InAl2Sb3 [P3m1, No. 156]
functional: LDA
theoretical smallest direct gap: 0.779 eV

WNbV2O8 [Pmmm]
functional: PBE
remark: doubtful: the cell and its end members may not have kept one structure
energy relative to the composition-weighted average of WV3O8 and WNb3O8 in their Pmmm forms: 10.13 meV/atom

hexagonal-diamond Ge(11-20) surface [P63/mmc, No. 194], H-terminated 12.0 Å slab
functional: HSE06
theoretical smallest direct gap: 1.636 eV

Hf3Ge2 [P4/mbm], (100) surface, 7.1 Å film
functional: PET-OMAD-S (machine-learned potential)
surface energy: 2.16 J/m²

MgCdZnTe3 [P3m1, No. 156], indium at the zinc position (In_Zn), 1-in-4 replacement
functional: HSE06
theoretical energy gap between occupied and unoccupied states: 0.000 eV

W3Ni(111) surface [Pm-3m, No. 221], 11.2 Å thick layer
functional: PET-OMat-S (machine-learned potential)
surface energy: 2.72 J/m²

Ga2PSb(11-20) surface [P3m1, No. 156], 4.1 Å thick layer
functional: MACE-MPA-0 (machine-learned potential)
surface energy: 0.37 J/m²

TiNiSi2 [Pmn21, No. 31]
functional: PBE
volume: 13.1 Å3/atom

Na2CoAlO4 [C2/m, No. 12], neutral cobalt vacancy (V_Co), calculated in a cell of 32 atoms
functional: PBEsol
net spin magnetisation per cell: 3 μ_B
maximum site-projected spin moment: 0.780 μ_B

Ag3In, (10-10) film, about 8 Å thick
functional: PBEsol
remark: doubtful
density of states N(E) averaged over approximately EF ± 0.2 eV: 0.332 states/eV per atom

orthorhombic PtSi(010) surface [Pnma, No. 62], 5.4 Å thick layer
functional: PBE
density of states N(E) averaged over approximately EF ± 0.4 eV: 0.434 states/eV per atom

InAlSb2 [Pmn21], neutral In vacancy, 32-atom cell
functional: PBEsol
average outward movement of the atoms coordinating the defect site: -0.472 angstrom
displacement d_max of the most displaced host atom: 0.577 angstrom